Calculated properties

| compound | symmetry | case | functional | remark | result |
|---|---|---|---|---|---|
| gaseous MoCpH(CO)3⁻ | - | rearranged, anion of: tricarbonyl(cyclopentadienyl)hydridomolybdenum | ωB97M-V//ωB97X-D3(BJ) | - | spin multiplicity of the lowest electronic state 2 |
| In-Ga-O in the amorphous phase (In:Ga at. ratio 3:1) | - | O atom (bonded to 3 In at 2.07 to 2.14 Å), undefected host, quenched structure no. 3 | HSE06 on r2SCAN geometries | such values missed their lab check; a learned potential made the glass | ¹⁷O C_Q 4.48 MHz |
| tetragonal BaTiO3 | - | Co_Ti | HSE06 | the perfect host is probably unstable at 0 K; this method missed its lab check on levels | ZPL position for electron capture by a center of charge -1 2.12 eV; relaxation energy for electron capture in charge state -1 1.30 eV; ⟨ħω⟩ (e⁻ capture, initial q = -1) 72 meV; lower bound on the HR factor for electron capture at charge -1 18.1; classical activation energy for non-radiative electron capture by a centre of charge -1 0.13 eV; luminescence band maximum for radiative capture of an electron by the defect with charge -1 0.82 eV |
| Pca2₁ HfO2 with 9.38% Ni on cation sites, compensated by vacancies on 4.69% of O sites | - | zero external stress, random alloy modelled by one Hf29Ni3O61 SQS | r²SCAN | not checked against measurements | Hill bulk modulus, BH 199 GPa; Hill average of the shear modulus, μH 91 GPa |
| amorphous indium gallium zinc oxide with an atomic ratio of In:Ga:Zn = 1:2:1 | - | O atom (neighbours Ga at 1.83 Å (which has 4 O), Ga at 1.86 Å (5 O), In at 2.13 Å (5 O)), undefected host, quenched structure no. 3 | LAK ΔSCF on r2SCAN geometries | not checked against measurements; a learned potential made the glass | O 1s core-level binding energy shift relative to the O average in the defect-free film 0.48 eV |
| zinc blende AlN with Mg on 12.5% of the cation sites and Hf on 12.5% of the cation sites | - | stress-free, one quasi-random Al36Mg6Hf6N48 cell | GGA-PBEsol | not checked against measurements | total energy relative to the wurtzite structure 47.8 meV per formula unit |
| the reaction cyclo[CH(CH2CH3)CH2CH2CH2CH2]* → cyclo[C(CH2CH3)CH2CH2CH2CH2]* + H* on Ru(10-15) | - | - | harmonic transition-state theory on optB88-vdW//rev-vdW-DF2 | the same calculation in rev-vdW-DF2 missed its lab check on barriers | decadic logarithm of the forward rate coefficient in s⁻¹ at 200 °C 8.2; decadic logarithm of the forward rate coefficient in s⁻¹ at 300 °C 9.0; decadic logarithm of the forward rate coefficient in s⁻¹ at 400 °C 9.5; log10 of the reverse rate constant in s⁻¹ at 300 °C, per site at unit coverages 5.6; log10 of the reactive sticking coefficient at 300 °C 0.0 |
| alpha-Ga2O3 | #167 | Ta_Ga, defect charge of +2 | GGA-PBEsol | - | on-site force constant of Ta along the softest direction 29.4 eV/Å²; middle eigenvalue of the on-site force-constant matrix of Ta 34.5 eV/Å²; on-site IFC of Ta (stiffest axis) 34.5 eV/Å² |